[SevenNet-0 (machine-learned potential)] monoclinic MgO₄Sn₂ (C2/m): volume = 14.2 Å³ per atom
[PBE] orthorhombic AlGaN₂ (Pmn2₁), biaxially strained by +0.8% in the (001) plane: lattice constant a = 3.197 Å, lattice constant b = 5.539 Å, lattice constant c = 5.117 Å, density = 4.571 g/cm³, mean distance to the nearest neighbour = 1.924 Å, shortest distance from Ga to its first shell of neighbours = 1.966 Å